{"compound": "Hf(OiPr)4 adsorbed on amorphous SiO2 with 4.1 Si-CH3 per nm²", "system": "molecular adsorption, coverage 0.34 nm⁻²", "method": "RPBE-D3//r2SCAN+rVV10", "remark": "not checked against measurements; one small patch, and a learned potential made the glass; counts from the monomer, though the vapour can be largely dimers; at best metastable, as a reacted form is lower in r2SCAN+rVV10", "adsorption energy (negative if bound) [eV]": -0.92}
{"compound": "SO2 adsorbed on H-terminated Si(100)-(2×1) with one H per dimer atom", "system": "molecular adsorption, coverage 0.85 nm⁻²", "method": "r2SCAN+rVV10", "remark": "not checked against measurements; at best metastable, as a reacted form is lower in r2SCAN+rVV10", "adsorption energy (negative if bound) [eV]": -0.25}
{"compound": "InMe3 adsorbed on amorphous Al2O3 with 7.2 OH per nm²", "system": "coverage 0.90 per nm², intact", "method": "RPBE-D3//r2SCAN+rVV10", "remark": "not checked against measurements; one small patch, and a learned potential made the glass; the surface is metastable, as it has a lower form; at best metastable, as a reacted form is lower in r2SCAN+rVV10; a bond of the surface opens", "adsorption energy (negative if bound) [eV]": -1.07}
{"compound": "WCl5 adsorbed on hydroxylated monoclinic HfO2(-111), with 2.3 terminal OH, 2.3 bridging OH and 2.3 H2O per nm²", "system": "coverage 0.76 per nm², intact", "method": "HSE06-D3//r2SCAN+rVV10", "remark": "not checked against measurements; a bond of the surface opens", "adsorption energy (negative if bound) [eV]": -3.59}